Computed values

Al4 Ca1 [I4/mmm] by OFR2 → density of states within about 0.2 eV of the Fermi level 0.294 states/eV per atom
Co2 Mn3 [C2/m], (110) surface, 8.8 Å slab by r2SCAN meta-GGA (remark: doubtful) → work function 4.39 eV